When CaCuF6 (R-3) (-1.6% biaxial strain in the (0001) plane) is calculated with r2SCAN, the degree of spin polarisation around E_F is 100 %, the largest local spin magnetic moment μ_spin is 0.662 μ_B, the total energy per atom referenced to zero strain is 0.642 meV atom⁻¹ and the direction-averaged in-plane stress σ_ip (positive for tension) is -0.714 GPa. When iridium tungsten oxide (IrWO4) (#109) is calculated with r2SCAN, the degree of spin polarisation around E_F is 83.26 % and the highest phonon frequency at q = 0 for the cell used in the calculation is 761.1 1/cm. We ran PBEsol on CeZn2GaAl (Imm2) and found that its degree of spin polarisation around E_F is 79.04 % and its largest local spin magnetic moment μ_spin is 0.637 μ_B. We ran PBEsol on TiWSi2O8 (#44) and found that its degree of spin polarisation around E_F is 11.59 % and its largest local spin magnetic moment μ_spin is 0.323 μ_B.